Calculated properties

Compound & Space group & Case & Method & Remark & Result \\
\hline
Hf3PdNiSi3 & Amm2 & neutral palladium-on-hafnium antisite (next to 6 Hf, 4 Pd and 5 Si), 48-atom cell & DFT-PBEsol & - & DOS near EF (about ±0.4 eV) 0.445 states/eV per atom \\
MoSSe & P3m1 & bismuth at the selenium position (site 3 of 3), 1 in 12 & rev-vdW-DF2 & doubtful: the moment doesn't fit the electron count, so bands are partly filled on this k-mesh & total spin moment per cell 0.686 μ_B; maximum spin magnetic moment on a single atom 0.089 μ_B \\
NaBeP & P4/nmm & (100) surface, 13.1 Å film & r²SCAN+D4 & - & ionization potential (IP) 3.80 eV \\
CoCuSnBi & P3m1 & (11-20) surface, 8.1 Å film & BEEF-vdW & doubtful: it includes the strain energy of another functional's geometry & surface energy γ 0.89 J m-2 \\
Ga6P4AsSb & Pm & - & DFT-r2SCAN & - & cell parameter a 6.863 Å; cell length b 3.960 Å; c 9.711 Å \\
InSnBr3 & R-3 & (10-10) surface, 8.9 Å film & DFT-r2SCAN & - & ionization potential (IP) 5.65 eV \\
half-Heusler CePtBi & - & (110) surface, 9.6 Å film & DFT (LDA) & doubtful: it includes the strain energy of another functional's geometry & surface energy γ 1.13 J m-2 \\
Ca4GeTe2S3 & C2 & - & DFT-PBEsol & - & hole conductivity effective mass (directional harmonic mean) 0.578 m_0; median energy of optical transitions 4.402 eV; mixing enthalpy with respect to I4 Ca4GeS5 and I4 Ca4GeTe5 64.39 meV atom⁻¹ \\
Mn2ZnGa & P4/mmm & indium at the gallium position, 1 in 8 & DFT-r2SCAN & - & cell parameter a 3.962 Å; c 3.651 Å; mean dopant–neighbour distance over the 12 closest atoms 2.781 Å; change in cell volume per atom 4.763 % \\
YNiAl2 & Cmcm & - & DFT-PBEsol & - & K0 98 GPa \\
Sc3Zn2In & P4/mmm & tungsten at the scandium position (8-fold site), 1 in 12 & DFT-PBEsol & - & energy of substitution 2.11 eV \\
Ac2S2Te & P-3m1 & (11-20) surface, 7.3 Å film & DFT-HSE06 & - & ionization potential (IP) 4.47 eV \\
AlB2-type HfB2 & - & (11-20) surface, 6.3 Å film & DFT-PBEsol & - & surface energy γ 3.96 J m-2 \\
La2Ir4CoAs3 & P-4m2 & neutral arsenic-on-iridium antisite (site 1 of 3), 30-atom cell & DFT-PBEsol & - & mean outward relaxation of the nearest neighbours around the defect 0.164 Å; maximum atomic displacement in the host lattice 0.175 Å \\
CaPtAl & P4/nmm & - & DFT-PBEsol & - & lowest q = 0 optical phonon frequency ν_opt (minus sign if imaginary) 84.27 cm⁻¹ \\
MgScPt4Si2 & Amm2 & neutral platinum-on-silicon antisite (6-fold site), 24-atom cell, from the pure elements & DFT-HSE06 & doubtful: it includes the strain energy of another functional's geometry & formation enthalpy 2.27 eV \\
ordered Ge0.4Si0.6C & - & lead at the silicon position (site 2 of 3) in a sheet, 1 in 12 & r²SCAN+SOC & doubtful & work function Φ 4.69 eV \\
LaCN2F & Cmcm & titanium at the lanthanum position, 1 in 6 & MACE-MPA-0 (machine-learned potential) & - & energy of substitution 4.03 eV \\
Cr6AlP & Pm-3 & neutral chromium-on-aluminum antisite, 32-atom cell, from the pure elements & DFT-PBEsol & - & formation enthalpy 1.15 eV \\
Ti3TaMn2 & P4/mmm & (110) surface, 8.4 Å film & DFT-r2SCAN & - & nearest-neighbor distance averaged over all atoms 2.525 Å; separation of the film's two opposite outermost atomic planes 6.247 Å; min. internuclear distance 2.446 Å \\
Y5Sn3 & P6_3/mcm & lanthanum at the yttrium position (15-fold site), 1 in 20 & BEEF-vdW & doubtful: it includes the strain energy of another functional's geometry & energy of substitution 0.18 eV \\
SnI2O6F2 & - & phosphorus at the oxygen position (site 1 of 3) in a sheet, 1 in 18 & r²SCAN+rVV10 & - & total spin moment per cell 1 μ_B; maximum spin magnetic moment on a single atom 0.566 μ_B \\
ordered Ta0.2Nb0.8 & I4/m & (001) surface, 8.2 Å film & DFT-HSE06 & - & computed energy band gap 0.00 eV \\
TlMnAsI6 & P312 & neutral interstitial arsenic, 27-atom cell, from the pure elements & MACE-MPA-0 (machine-learned potential) & - & formation enthalpy 0.88 eV \\